Computed values

GGA-PBEsol gives Ta_Ti in rock-salt TiC (Fm3̄m) (remark: not checked against measurements) a formation energy change ΔE_form for a -1.5% hydrostatic change in cell volume of 62 meV, a formation energy change ΔE_form for a +1.5% hydrostatic change in cell volume of -57 meV, an E_f(ε) − E_f(0) for biaxial strain ε = -2% in the (001) plane of 148 meV, an E_f(ε) − E_f(0) for biaxial strain ε = +2% in the (001) plane of -98 meV, a ΔE^f (σ ∥ [100], ε = -1%) of 28 meV and a ΔE^f (σ ∥ [100], ε = +1%) of -22 meV.